r2SCAN+rVV10 run on rhombohedral La₈P₃Te₄Se [R3̄m, rhombohedral] finished: ρλ along the worst axis = 49.7 ×10⁻¹⁶ Ω m²
r2SCAN+rVV10 run on orthorhombic TlAuUS₃ [Cmcm, orthorhombic] finished: absolute value of the spin moment μ_S at the U site (SOC included) = 1.77 μ_B